Computed values

the aqueous oxidation of the Si-C bond of SiF3-CH3 (a cluster model of a low-k organosilicate) by H2SO5 (3 further explicit waters, etchant at 1 mol/L, its parts already together, multistep oxidation) was studied in ωB97M-V/SMD//B3LYP-D4 (remark: this method missed its lab check), where its Gibbs energy change ΔG for forming the prereaction complex from the separated reactants at 25 °C equals 27.5 kJ mol⁻¹, its ΔG(INT) vs. separated reactants (adduct, 25 °C) equals 78.3 kJ mol⁻¹ and its G_rel of the product complex (25 °C, reference: infinitely separated reactants) equals -297.8 kJ mol⁻¹.

Within HSE06, a Fe_C center in 3C-silicon carbide (remark: this method missed its lab check on levels) is found to have a photoluminescence linewidth at 300 K for recombination of a valence-band hole with the defect in charge state +1 of 0.46 eV.

Within a collision-limit estimate on ωB97M(2)//PBE0-D3(BJ), the gas-phase reaction Cu(nacnac)(PEt3) → Cu(nacnac) + PEt3 (nacnac: N,N'-dimethyl-2,4-pentanediiminato) (remark: not checked against measurements) is found to have a log10(k∞,max/s⁻¹) at 200 °C of 1.2, a log10(k∞,max/s⁻¹) at 300 °C of 4.3 and a log10(k∞,max/s⁻¹) at 400 °C of 6.5.

Within optB88-vdW//rev-vdW-DF2, the reaction SiBr3CH3* → SiBr2CH3* + Br* on Si-terminated TiSi(210) (axes b < c < a) (remark: not checked against measurements) is found to have a ΔE_rxn (species adsorbed separately) of -1.64 eV.

an isolated I⁰–Xe⁰ atom pair (lowest electronic state found, relative to the separate atoms) was studied in scalar-relativistic CCSD(T) (remark: not checked against measurements), where its interaction energy at a separation of 1.4 Å equals 83.40 eV, its interaction energy at a separation of 1.5 Å equals 59.86 eV, its interaction energy at a separation of 1.6 Å equals 43.08 eV, its interaction energy at a separation of 1.8 Å equals 22.84 eV, its interaction energy at a separation of 2 Å equals 12.20 eV and its interaction energy at a separation of 2.2 Å equals 6.353 eV.

Within r2SCAN on r2SCAN+rVV10 geometries, an N atom (in C6H19HfInN3O2; bonded to 2 C, Hf and In) of the adsorbed product of the step In-O-H* + Hf(NMe2)4 → In-O-Hf(NMe2)3* + HNMe2 (earlier: InMe3 binds at O-H and loses Me as CH4, then H2O replaces the grafted group's Me with OH, releasing CH4 (twice)) on α-cristobalite SiO2(101) with 4.9 single silanols per nm² (coverage 0.61 per nm²) (remark: the product may have lower forms) is found to have a Bader atomic charge q(N) in the electronic ground state of -1.30 e, an atoms-in-molecules (AIM) charge on N with the core vacancy present and its charge counted of -1.22 e and a ΔN_Bader of the adsorbate (core-hole state minus ground state, overestimates charge transfer) of 0.11.

Within r2SCAN+rVV10, the reaction Mo(PhEt)2 → Mo(PhEt)* + PhEt* (Mo(PhEt)2 = bis(ethylbenzene)molybdenum) at a full inhibitor layer of acetylacetone (enol) (bound by Hacac → C5H7O2* + ½ H2; 3.3 per nm²), less one molecule per cell, on clean molybdenum (110) surface (1.54 nm² cell) (remark: not checked against measurements; a spectator ligand has slipped on or left its metal; other bonds change too) is found to have a reaction energy from the separated reactants to the adsorbed products of -0.47 eV.

A B_i center in monoclinic hafnia (charge +2, spin 1/2, about C1 symmetry, nucleus: O with 1 B at 1.44 Å and 3 Hf at 2.20 to 2.31 Å, 1.44 Å from the atom with the most spin) was studied in r2SCAN on HSE06 geometries (remark: this charge is never the stable one), where its spin-up minus spin-down electron count in the atom's Voronoi cell equals 0.038 electrons.